DFT results

When a La–Zr defect pair (La_Hf–Zr_Hf) in monoclinic HfO2 (No. 14) (charge state -1) is calculated with DFT-r2SCAN (remark: such values missed their lab check), the O 1s binding energy shift relative to defect-free bulk in the initial-state approximation (single atom 3.1 Å from the defect centre) is -0.44 eV, the O 1s binding energy shift relative to defect-free bulk in the initial-state approximation (single atom 3.4 Å from the defect centre) is -0.46 eV, the O 1s binding energy shift relative to defect-free bulk in the initial-state approximation (single atom 3.8 Å from the defect centre) is -0.16 eV, the O 1s binding energy shift relative to defect-free bulk in the initial-state approximation (single atom 3.9 Å from the defect centre) is -0.37 eV, the O 1s binding energy shift relative to defect-free bulk in the initial-state approximation (single atom 4.1 Å from the defect centre) is -0.14 eV and the O 1s binding energy shift relative to defect-free bulk in the initial-state approximation (single atom 4.2 Å from the defect centre) is -0.45 eV.